Formula	Symmetry	System	Functional	Remark	Result	lab value
orthorhombic hafnium titanium nitride (HfTi2N4)	Cmcm, No. 63	-	r²SCAN+rVV10	-	bulk modulus 273 GPa	-
rhombohedral Ge1 In1 Se1	R-3m, No. 166	temperature: 300	HSE06+D3	-	lattice thermal conductivity in its best direction at 300 K by the Boltzmann equation in HSE06 16.74 W/(m K); mean lattice thermal conductivity with one isotope of each element at 300 K by the Boltzmann equation in HSE06 12.67 W/(m K); share of the heat-carrying phonons' scattering that is by four-phonon collisions at 300 K by the Boltzmann equation in HSE06 13.5 %; free path beyond which half of the heat is carried at 300 K by the Boltzmann equation in HSE06 90.4 nm; lattice thermal conductivity along a at 300 K by the Boltzmann equation in HSE06 16.74 W/(m K); lattice thermal conductivity along b at 300 K by the Boltzmann equation in HSE06 16.74 W/(m K)	-
tetragonal lanthanum manganese silicide (LaMn2Si2)	I4/mmm, No. 139	gap: HSE06	an index that was given by hand	with an index that was given by hand	mask's difference in best focus between two pitches 14.2 nm; thickness for an optical density of 3 at 193 nm 53 nm; contrast of the mask's dense lines 92.2 %; film's refractive index n at 193 nm 0.93; film's extinction coefficient k at 193 nm 2.14	-
rocksalt CdS	Fm-3m, No. 225	-	r²SCAN	-	bulk modulus 82 GPa	CdS (greenockite, P63mc): bulk modulus = 60.7 GPa (single crystal, 298 K, adiabatic, constant electric field)